Computed values

HSE06 (partly with r²SCAN force constants) + T-matrix and Boltzmann transport run on α-Al2O3 in R-3c, C on O's site, neutral, 2 unpaired electrons, 1e20 defects/cm³, averaged over directions (remark: the same calculation in r2SCAN missed its lab check; leaves out scattering by the defect's spin or reorientation) finished: lattice thermal conductivity (LTC) at T = 200 K = 65.2 W/(m K), lattice thermal conductivity (LTC) at T = 400 K = 24.5 W/(m K), lattice thermal conductivity (LTC) at T = 600 K = 15.8 W/(m K)
HSE06 (partly with r²SCAN force constants) + T-matrix and Boltzmann transport run on bixbyite In2O3 in Ia-3, Mn on In's site, C2-symmetric In site, charge +2, 2 unpaired electrons, no free-carrier scattering, 1e20 defects/cm³ (remark: the same calculation in r2SCAN missed its lab check on dopants that give free carriers; the defect's scattering is probably a little low; leaves out scattering by the defect's spin or reorientation) finished: lattice thermal conductivity (LTC) at T = 200 K = 15.8 W/(m K), lattice thermal conductivity (LTC) at T = 400 K = 7.87 W/(m K), lattice thermal conductivity (LTC) at T = 600 K = 5.55 W/(m K)
HSE06 (partly with r²SCAN force constants) + T-matrix and Boltzmann transport run on wurtzite InN in P63mc, C on In's site, charge +1, C relaxed off the site, no free-carrier scattering, 1e20 defects/cm³, averaged over directions (remark: the same calculation in r2SCAN missed its lab check on dopants that give free carriers; the defect's scattering is probably a little low; from a small supercell, whose images affect the defect strongly; rough, as an atom is too loosely held to be harmonic) finished: lattice thermal conductivity (LTC) at T = 200 K = 24.2 W/(m K), lattice thermal conductivity (LTC) at T = 400 K = 19.0 W/(m K), lattice thermal conductivity (LTC) at T = 600 K = 15.8 W/(m K)
r²SCAN + T-matrix and Boltzmann transport run on beta-Si3N4 in P63/m, interstitial Fe, charge +2, 4 unpaired electrons, no free-carrier scattering, 1e20 defects/cm³, averaged over directions (remark: this method missed its lab check on dopants that give free carriers; the defect's scattering is probably a little low; leaves out scattering by the defect's spin or reorientation; this method makes the pure crystal's conductivity far too high; rough, as an atom is too loosely held to be harmonic) finished: lattice thermal conductivity (LTC) at T = 200 K = 197 W/(m K), lattice thermal conductivity (LTC) at T = 400 K = 99.8 W/(m K), lattice thermal conductivity (LTC) at T = 600 K = 65.5 W/(m K)